DFT results

Calculations on the reaction O-H* + SiH3(NEt2) → O-SiH3* + HNEt2 (first ligand exchange) on (101) face of α-cristobalite (SiO2) bearing 4.9 single silanols (≡Si–OH) per square nanometre (simulation cell of area 1.63 nm²) with r2SCAN+rVV10 yield a highest occupied level of the slab relative to the vacuum level before the reaction of -8.31 eV, a position of the initial slab's lowest empty electronic state relative to E_vac of -1.59 eV and a change in outward dipole moment per cell from the initial surface to the transition state of 0.77 e Å.
Calculations on the etch step (*Ge)2(*GeH)Ge(OCH3) + H2O(g) → (*Ge)2Ge(OCH3)(OH) + *GeH2 (H2O breaking the Ge-Ge dimer bond) on Ge(100)-(2×1), with one H on each dimer atom (1.28 nm² cell) with r2SCAN+rVV10 (remark: its k-points omit Γ, so the gap may be too wide) yield a highest occupied level of the slab relative to the vacuum level before reaction of -5.00 eV and a lowest unoccupied orbital energy of the initial slab on the absolute vacuum scale of -3.62 eV.
With r2SCAN+rVV10, we obtain for the etch step (*N)2(*NH)SiH + HF(g) → (*N)2(*NH)SiF + H2(g) (HF replacing H) on β-Si3N4(0001) with 6.0 Si-H and 6.0 NH per nm² (in-plane cell area of 1.50 nm²) a highest occupied level of the slab relative to the vacuum level before reaction of -5.15 eV, a lowest unoccupied orbital energy of the initial slab on the absolute vacuum scale of -0.64 eV and a change in outward dipole moment per cell from the initial surface to the transition state of -0.19 e Å.
Calculations on the etch step (*Si)(*SiH)SiBr2 + Br2(g) → (*SiH)SiBr3 + *SiBr (Br2 breaking the Si-Si back bond; once the site has reacted with 1 HBr) on H-covered Si(110) with one adatom bound to each topmost Si (in-plane cell area of 1.25 nm²) with r2SCAN+rVV10 (remark: its k-points omit Γ, so the gap may be too wide) yield a highest occupied level of the slab relative to the vacuum level before reaction of -5.57 eV and a lowest unoccupied orbital energy of the initial slab on the absolute vacuum scale of -3.58 eV.